Crystal & Space group & Case & Functional & Remark & Nearest-neighbour distance d_NN of Y (neighbour: Sb), charge +2 [angstrom] & Y displacement from the ideal lattice site, charge state +2 [angstrom] & Nearest-neighbour distance d_NN of Y (neighbour: Sb), charge +1 [angstrom] & Y displacement from the ideal lattice site, charge state +1 [angstrom] & Nearest-neighbour distance d_NN of Y (neighbour: Sb), charge 0 [angstrom] & Y displacement from the ideal lattice site, charge state 0 [angstrom] \\
\hline
AlSb & F-43m, cubic & substitutional Y impurity at the Al site (Y_Al) & DD-RSH-CAM & this charge state isn't settled & 3.00 & 1.21 & 2.93 & 0.81 & 2.91 & 1.96 \\